DFT results

Within PBEsol ΔSCF on r2SCAN geometries, Sn on Ge's site next to interstitial Li in diamond-cubic Ge in Fd-3m (at the measured lattice, charge +1, atom: Sn with 4 Ge at 2.57 to 2.63 Å and 1 Li at 2.89 Å, part of the defect) (remark: such values missed their lab check, which had only other elements; one k-point can split like atoms by about 0.3 eV) is found to have a Sn 3d binding energy minus that of tin substituting for germanium in charge state 0 of 0.27 eV.